Computed values

According to RPBE, the rhombohedral TlBiTe$_2$ (10-10) surface (No. 166) (6.6 Å thick layer) has a computed electronic band gap of 0.15 eV.